Computed values

LaEr2In3 (P4/mmm) by PET-OMat-S (machine-learned potential) -> volume 28 Å³/atom